[RPBE ΔSCF on r²SCAN+rVV10 geometries] TaN(100) (cubic, clean, distorted), surface Ta atom (bonded to 5 N, and to N of the adsorbate; 0.6 Å below the adsorbate-free surface's top heavy atom; one of 2 alike) beside intact adsorbed N2H4, adsorbate coverage of 0.65 per nm² (remark: its lab check passed, but had no case like this; the thin slab distorts; the surface is metastable, as it has a lower form; the slab is probably too thin, so it may be 0.4 eV off): core-level Ta 4f7/2 binding-energy shift (relative to the substrate's own line) = -0.26 eV